Calculated properties

formula & functional & result \\
\hline
oxygen on a monolayer of Os on Pt on Os(0001) at +4% strain & r²SCAN (VASP, free layers: 3, k points: 12, layers: 6) & O adatom adsorption energy (1/4 ML) -3.59 eV; adsorbate-induced work function change at 1/4 ML -0.35 eV \\
atomic oxygen on the Ir–Ir–Ru(0001) surface strained by -4.2% & r²SCAN (VASP, free layers: 2, layers: 4, spin orbit: False) & O adatom adsorption energy (1/4 ML) -1.70 eV; perpendicular O vibrational frequency at 1/4 ML 597 cm⁻¹ \\
Rh Σ5(210) grain boundary with B at interstitial site 1 & LDA (VASP, on a learned potential's structure, grain ang: 14, mesh ang: 45, relaxed ang: 10) & energy of segregation per defect -1.41 eV; grain boundary formation energy 0.29 J/m2 \\
O/Cr(1 ML)/V/Cr(110) system subjected to +3% strain & r²SCAN (our DFT code, four layers) & differential O adsorption energy from 1/2 to 1 ML -3.16 eV \\
O on Tc(0001) under -2% strain & HSE06 (our DFT code, free layers: 3, k points: 12, layers: 6) & O adatom adsorption energy (1/4 ML) -3.64 eV; ΔE$_{ads}$(O, 1/4 → 1/2 ML) -3.29 eV; adsorbate-induced work function change at 1/4 ML 0.42 eV \\
Σ9(221) grain boundary in Cu with C at interstitial sites 1 and 3, O at the loose substitutional site and S at the tight substitutional site & r²SCAN (our DFT code, on a learned potential's structure, grain ang: 14, mesh ang: 45, relaxed ang: 10) & energy of segregation per defect -0.67 eV; grain boundary formation energy -1.38 J/m2 \\
substitutional Al on Ge site 7 (3 Ti, 2 Ge and 1 Si neighbors) in plane 1 of the amorphous Ti$_{0.50}$(Si,Ge)0.50/Si$_{0.5}$Ge$_{0.5}$ contact (wide sample 3) & HSE06 + spin-orbit coupling & ΔE$_{seg}$ (bulk reference) -0.99 eV; change in electron Schottky barrier height 0.069 eV \\
oxygen on a monolayer of Os on Ir on Os(0001) & the mean of r²SCAN and BEEF-vdW & differential O adsorption energy from 1/2 to 1 ML -1.56 eV; energy change ΔE for reversing the order of the top two layers beneath an oxygen adlayer 0.044 eV per atom \\
O/Zr(1 ML)/Hf/Zr(0001) system subjected to +2% strain & r²SCAN (VASP, free layers: 2, k points: 12, layers: 4, spin orbit: False) & O adatom adsorption energy (1/4 ML) -6.33 eV; perpendicular O vibrational frequency at 1/4 ML 437 cm⁻¹ \\
substitutional As on Ge site 3 of plane 5, with 2 Ge and 2 Si nearest neighbors, in sample 22 of an amorphous Ti$_{0.50}$(Si,Ge)0.50 contact to Si$_{0.5}$Ge$_{0.5}$ & HSE06 + spin-orbit coupling & ΔE$_{seg}$ (bulk reference) -0.44 eV; change in electron Schottky barrier height -0.860 eV \\
insertion of Al(SiH$_{3}$) into the H$_{3}$C–SiH$_{3}$ bond & CCSD(T) (PySCF, basis: cc-pV(T+d)Z) & triplet energy of the inserting species relative to its singlet 138.36 kJ/mol \\
In dopant occupying Si site 1 in layer 2 of an amorphous Ti$_{0.33}$(Si,Ge)0.67 contact to Si$_{0.5}$Ge$_{0.5}$ (1 Ge and 3 Si nearest neighbors, sample 4) & r²SCAN (VASP, unrelaxed, k points: 2, spin orbit: False) & ΔE$_{seg}$ (bulk reference) -0.94 eV; change in electron Schottky barrier height 0.304 eV \\
Pb jump along Si(0)–Ge–O with Ge substituted for Si(III) at the SiO$_{2}$/Si(001) interface (model A, entry 1, r(Si–Si) = 2.39 Å, θ(Si–O–Si) = 118°, strain ε = +2.5%) & HSE06 (CP2K, on a learned potential's structure, mesh: 2) & ΔE of the hop -1.08 eV \\
a Σ11(332) grain boundary in W with B in hole 2 and F in hole 3 and Si for its roomy atom & LDA (SIESTA, on a learned potential's structure, single-ζ) & specific resistance 1.986 fΩ m² \\
oxygen diffusion via Si⁰–Si²⁺–O at the +2.0% strained Si(001)/SiO$_{2}$ interface (model B, entry 35, d(Si–Si) = 2.42 Å, ∠Si–O–Si = 145°) & hybrid DFT (HSE06) & defect formation energy relative to the atom in c-Si -1.78 eV; ΔE of the hop 5.96 eV; E$_{m}$ 6.76 eV \\
Sn substituting for Si in plane 3 (site 3, 4 Si neighbors) at the a-Mo$_{0.33}$Si$_{0.67}$/Si interface, sample 2 & r²SCAN (VASP, unrelaxed) & ΔE$_{seg}$ (bulk reference) -0.17 eV; change in electron Schottky barrier height -0.008 eV \\